DFT results

Crystal & System & Method & Remark & net number of Ru atoms deposited per unit area per cycle at 300 °C [atoms/nm²] \\
\hline
thermal ALD-Ru on Ru(0001) (precursor: Ru(C6H6)(TMM), reactant: (CH3)2NNH2) & doses: 10 Pa for 2 s then 100 Pa for 10 s, with 5 s purges, tmm: trimethylenemethane & a mean-field microkinetic model on rev-vdW-DF2 (worse than guessing on published processes) & this model missed its lab check; the model has no sink for the precursor's carbon, so any that stays limits growth; no growth of Ru, with solid C favoured; that may be false, as this functional puts deposition too far uphill; not yet steady & 0.016 \\